First-principles data

compound	symmetry	method	G_VRH [GPa]	Hill Young's modulus E_H [GPa]	Γ-point frequency of the computational cell's topmost phonon branch [1/cm]	energy relative to the composition-weighted average of CaNb2O6 and CaSb2O6 in their C2/m forms [meV per atom]	Poisson's ratio from the Hill-averaged bulk and shear moduli	polycrystalline longitudinal sound velocity [km/s]
CaNbSbO6	Cm	DFT-PBEsol	47.13	120.8	836.9	20.29	0.282	5.750